Calculated properties

[r²SCAN+rVV10] a-HfO2 slab with 6.7 surface OH per nm², reaction toluidine → toluidine* (which only swaps a proton with the surface; toluidine = p-toluidine), in-plane cell area 1.19 nm² (remark: one patch of a glass that a learned potential made): Bader charge of the reacting Hf atom at the transition state = 2.73 e, Bader charge of the reacting O atom at the transition state = -1.23 e, Bader charge of the reacting N atom at the transition state = -1.28 e, Bader charge of the reacting H atom at the transition state = 0.65 e